Computed values

FeCo9Pt2 (P3m1) (+3% biaxial strain in the (11-20) plane, other dimensions held) was studied in DFT-PBEsol, where its magnetic moment per atom equals 1.57 μ_B/atom. Mn5In (Cmmm) was studied in DFT-r2SCAN (remark: doubtful: it relaxed to a cell whose proportions differ from the given one's by over 8%), where its magnetic moment per atom equals 3.12 μ_B/atom. Sn2VSe5S (Cm, no. 8) was studied in MS-PBEl, where its magnetic moment per atom equals 0.11 μ_B/atom. Within mTASK, PbCuPt2O6 (Cmmm, no. 65) (constrained to the PbPdPt2O6 lattice) is found to have a magnetic moment per atom of 0.00 μ_B/atom. Within DFT-r2SCAN, Ta3Fe5 (R32, no. 155) is found to have a magnetic moment per atom of 1.09 μ_B/atom. CoPt2 (I4/mmm, no. 139) (ε_biax = +1% in the (001) plane) was studied in DFT-PBEsol, where its magnetic moment per atom equals 0.87 μ_B/atom. Within DFT-r2SCAN, Na3Mn2SbO6 (C2/m, no. 12) is found to have a magnetic moment per atom of 0.00 μ_B/atom. Within r²SCAN+rVV10, MgMnRu4Ga2 (P4/mmm, no. 123) (remark: doubtful) is found to have a magnetic moment per atom of 0.16 μ_B/atom. Within optB88-vdW, VMnIrRh (Pmmm) (+1.5% biaxial strain in the (001) plane) (remark: doubtful) is found to have a magnetic moment per atom of 0.39 μ_B/atom. In the lab, Fe0.6Rh0.4 (alloy) shows a saturation moment per atom of 2.26 μB (0 K). Within DFT-PBEsol, Fe3Rh2 (P4/mmm, no. 123) is found to have a magnetic moment per atom of 2.18 μ_B/atom. Within optB88-vdW+U, NpOSe (P4/nmm) (+2.4% uniaxial strain along [100]) (remark: doubtful: the cells may be in different spin or electronic states, so their differences needn't come from the stated change) is found to have a magnetic moment per atom of 1.00 μ_B/atom. OsCl4 (Cmmm, no. 65) (ε_biax = -1% in the (001) plane) was studied in r²SCAN+D3(BJ), where its magnetic moment per atom equals 0.00 μ_B/atom. Within WC, Pt5NiZn4 (P4/mmm, no. 123) is found to have a magnetic moment per atom of 0.09 μ_B/atom. Ti8Co3Ag (P4/mmm) was studied in MS-PBEl, where its magnetic moment per atom equals 0.15 μ_B/atom. Within DFT-HSE06, Co4NiPt4Cu (Cm, no. 8) is found to have a magnetic moment per atom of 1.03 μ_B/atom. Within DFT-PBEsol, FeTlAl (I4mm, no. 107) is found to have a magnetic moment per atom of 0.40 μ_B/atom. Within MS2, MnBi2O6 (P-31m, no. 162) (remark: not the ground state) is found to have a magnetic moment per atom of 0.30 μ_B/atom. Zn6MnO8 (Fm-3m, no. 225) was studied in vdW-DF2, where its magnetic moment per atom equals 0.20 μ_B/atom. Within DFT-HSE06, LiSc2RuO6 (C2/m) is found to have a magnetic moment per atom of 0.30 μ_B/atom. PuTl3 (Pm-3m) (+1.5% biaxial strain in the (111) plane) was studied in TM, where its magnetic moment per atom equals 0.00 μ_B/atom. Fe6SnSi (R-3m, no. 166) was studied in WC, where its magnetic moment per atom equals 1.32 μ_B/atom. ReCl6 (P-31m) (+2% biaxial strain in the (0001) plane, other dimensions held) was studied in TASK, where its magnetic moment per atom equals 0.14 μ_B/atom. NbFe2 (Fd-3m) was studied in DFT (LDA), where its magnetic moment per atom equals 0.66 μ_B/atom. MoVTe4 (P-3m1, no. 164) (+2% biaxial strain in (0001), no Poisson relaxation) was studied in r²SCAN+rVV10, where its magnetic moment per atom equals 0.17 μ_B/atom.